First-principles data

GdB2C2 (No. 127) was studied in r2SCAN, where its fraction of the positive contribution to thermal expansion canceled by modes with negative Grüneisen parameters at 300 K (r2SCAN) equals 0.00 %, its r2SCAN full-QHA average linear CTE at 300 K equals 6.0 ×10⁻⁶ K⁻¹ and its Young's modulus times the square of the r2SCAN mean linear thermal expansion coefficient at 300 K equals 10.8 J/(m³ K²).
Within r2SCAN+rVV10, Cu3AsTe4 (No. 121) is found to have a ΔEf of -0.04 eV per atom.
The (210) surface of BaAg2Te2 (Pnma) was studied in r2SCAN, where its specific surface energy equals 0.41 J m⁻².
Zn3As2O8 (No. 14) was studied in HSE06, where its high-frequency dielectric constant equals 2.95, its minimum optical phonon frequency at q = 0 equals 53 cm⁻¹ and its maximum zone-center phonon frequency with LO-TO splitting equals 939 cm⁻¹.
Hg2Ge2Sb3P (C2) was studied in r2SCAN+rVV10, where its density equals 6.86 g cm⁻³, its energy above the convex hull of competing phases equals 96 meV/atom, its atomization energy per atom equals 2.60 eV per atom and its density of states at the Fermi energy equals 0.01 per eV per atom.
CaBe2Ge2-type Ir2GdSi2 (100) was studied in r2SCAN+rVV10, where its E_vac − EF equals 4.36 eV.
Al2RaO4 (No. 182) was studied in r2SCAN, where its ΔEf equals -3.29 eV per atom.
MgZnS2 (P-4m2) was studied in Boltzmann equation in r2SCAN, where its fractional contribution of intermode tunnelling to κph at T = 300 K from the phonon Boltzmann equation in r2SCAN equals 0.51 %, its max-to-min anisotropy ratio of the phonon thermal conductivity at 300 K from r²SCAN BTE calculations equals 1.26, its 300 K lattice thermal conductivity (LTC) in the lowest-κ direction from r2SCAN Boltzmann transport calculations equals 15.10 W/m·K, its average frequency-normalised phonon linewidth at 300 K (Boltzmann transport, r2SCAN) equals 0.96 % and its κl,avg at T = 300 K (r²SCAN) equals 17.7 W/m·K.
Within a thermal average over PBEsol's bands (fitted to HSE06's), Ca2PI (No. 166) is found to have an electron conductivity effective mass of 0.46 m₀.
GdCsSiS4 (No. 19) was studied in r2SCAN, where its modulus of rigidity (G) equals 14 GPa and its elastic modulus equals 34 GPa.
Within r2SCAN, AlGaO2 (No. 166) is found to have a phonon mean free path at which the normalized cumulative κL reaches 0.5 (BTE with r2SCAN, T = 300 K) of 40.1 nm and a proportion of heat-carrying phonon scattering due to four-phonon interactions in an r2SCAN BTE calculation at 300 K of 14.5 %.
TaSbO5 (C2/c) was studied in BSE on r2SCAN, where its O K-edge linear dichroism equals 2.31 Mb and its BSE depth of the lowest-energy O K-edge XAS peak below the CBM equals 0.2 eV.
Within r2SCAN, Zn3RuSc2 (No. 194) is found to have a ΔEf of -0.43 eV per atom.
Within DD-RSH-CAM with spin-orbit coupling, Cd5Se4S (P3m1) is found to have a calculated DD-RSH-CAM minimum direct gap minus fundamental gap of 0.00 eV.
Ho2SnI2 (P-3m1) was studied in r2SCAN+rVV10 (remark: 4f moments left out), where its magnetic moment per atom equals 0.00 μB per atom.
ZnBa2P2 (No. 72) was studied in r2SCAN+rVV10, where its aa component of the lattice thermal conductivity tensor at 300 K (BTE with r2SCAN force constants) equals 2.20 W/m·K, its lattice thermal conductivity along the b axis at 300 K (BTE, r2SCAN) equals 1.72 W/m·K, its lattice thermal conductivity κL in the c direction at 300 K from the phonon BTE with the r2SCAN functional equals 2.62 W/m·K, its phonon mean free path at which the normalized cumulative κL reaches 0.5 (BTE with r2SCAN, T = 300 K) equals 37.2 nm, its mean κ_lat at 300 K with no phonon–isotope scattering (r2SCAN phonon BTE) equals 2.19 W/m·K and its proportion of heat-carrying phonon scattering due to four-phonon interactions in an r2SCAN BTE calculation at 300 K equals 6.0 %.
Pt8Ce2B (No. 38) was studied in r2SCAN, where its density equals 15.87 g cm⁻³, its energy above the convex hull of competing phases equals -9 meV/atom, its atomization energy per atom equals 6.30 eV per atom and its density of states at the Fermi energy equals 0.73 per eV per atom.
Be2Pt3Na (No. 123) (spin-orbit: if heavy) was studied in Ziman's formula (on r2SCAN's electron-phonon coupling, with PBEsol's spin-orbit correction), where its r2SCAN phonon-limited temperature coefficient of resistivity α at 300 K with any correction for spin-orbit coupling equals 0.382 % per K.
CeVO4F (Pnma) was studied in r2SCAN+U, where its incompressibility equals 90 GPa.
Within r2SCAN, chalcopyrite ZnGeAs2 is found to have a density of 5.30 g cm⁻³, an energy above the convex hull of competing phases of -61 meV/atom and an atomization energy per atom of 3.00 eV per atom. As measured, ZnGeAs2 (I-42d) has a density of 5.32 g/cm³ (chalcopyrite).
Within rev-vdW-DF2, AcOBr (No. 129) is found to have a calculated minimum direct band gap of 4.08 eV.
ZnS (No. 180) (temperature: 600, doping: 20) was studied in a constant relaxation time in r2SCAN with spin-orbit coupling, where its Seebeck coefficient at 600 K and an electron concentration of 10²⁰ cm⁻³ in the constant relaxation time approximation equals -73 μV/K and its S (p-type, 10²⁰ cm⁻³, 600 K, constant τ) equals 210 μV/K.
PtRuTb2 (No. 123) was studied in r2SCAN, with independent particles, where its film extinction coefficient at 365 nm equals 2.20 and its optical constant n of the film at a wavelength of 365 nm equals 2.39.
Be2MgN2 (No. 164) was studied in r2SCAN, where its aa component of the lattice thermal conductivity tensor at 300 K (BTE with r2SCAN force constants) equals 47.03 W/m·K, its lattice thermal conductivity along the b axis at 300 K (BTE, r2SCAN) equals 47.03 W/m·K, its lattice thermal conductivity κL in the c direction at 300 K from the phonon BTE with the r2SCAN functional equals 27.34 W/m·K, its phonon mean free path at which the normalized cumulative κL reaches 0.5 (BTE with r2SCAN, T = 300 K) equals 39.3 nm, its mean κ_lat at 300 K with no phonon–isotope scattering (r2SCAN phonon BTE) equals 42.49 W/m·K and its proportion of heat-carrying phonon scattering due to four-phonon interactions in an r2SCAN BTE calculation at 300 K equals 4.0 %.
Ag2GaAlSe2S2 (C2) was studied in perturbation theory (r2SCAN), where its ε∞ used in AMSET equals 6.3.
Within r2SCAN+rVV10, Ca3AsP2 (11-22) (No. 189) is found to have a specific surface energy of 1.00 J m⁻².
GaHfCu2 (311) (No. 225) was studied in r2SCAN, where its specific surface energy equals 1.70 J m⁻².
Within Boltzmann equation in r2SCAN, with As's mass set to 31, Mg2Si2AsP3 (No. 5) (temperature: 300, mass of: As, mass: 31.0) is found to have a relative coherence contribution to the lattice thermal conductivity at 300 K (BTE, r2SCAN, one element's mass changed) of 0.70 %, a 4-phonon to total scattering rate ratio τ_4ph⁻¹/τ_tot⁻¹ for heat-carrying modes with one element's mass rescaled (phonon BTE, r2SCAN, 300 K) of 6.7 %, a Λ50 at 300 K (phonon BTE, r2SCAN, mass of one element changed) of 195.7 nm, a lattice thermal conductivity along the a axis at 300 K from the Boltzmann transport equation in r2SCAN with the atomic mass of one element changed of 24.59 W/m·K, a b-axis lattice thermal conductivity at 300 K (BTE, r2SCAN) with the atomic mass of one element changed of 23.95 W/m·K and a lattice thermal conductivity along the c axis at 300 K (BTE, r2SCAN, one element's mass modified) of 24.97 W/m·K.
BeK4As2 (No. 166) was studied in r2SCAN, where its aa component of the lattice thermal conductivity tensor at 300 K (BTE with r2SCAN force constants) equals 1.31 W/m·K, its lattice thermal conductivity along the b axis at 300 K (BTE, r2SCAN) equals 1.31 W/m·K, its lattice thermal conductivity κL in the c direction at 300 K from the phonon BTE with the r2SCAN functional equals 1.08 W/m·K, its phonon mean free path at which the normalized cumulative κL reaches 0.5 (BTE with r2SCAN, T = 300 K) equals 12.1 nm, its mean κ_lat at 300 K with no phonon–isotope scattering (r2SCAN phonon BTE) equals 1.24 W/m·K and its proportion of heat-carrying phonon scattering due to four-phonon interactions in an r2SCAN BTE calculation at 300 K equals 13.9 %.
Within r2SCAN, In2ZnCu2S5 (No. 8) is found to have a modulus of rigidity (G) of 28 GPa and an elastic modulus of 76 GPa.
BiAsO4 (011) (No. 14) was studied in r2SCAN, where its ionisation energy equals 7.58 eV.
trigonal Te (No. 152) was studied in r2SCAN+rVV10, where its maximum directional lattice thermal conductivity at 300 K from the Boltzmann transport equation with r2SCAN equals 2.50 W/m·K.